First-principles data

TiNbCAs [P-3m1, no. 164], neutral carbon-on-titanium antisite (C(Ti)), 32-atom supercell, referenced to the pure elements by r2SCAN+rVV10 → defect formation energy 7.5 eV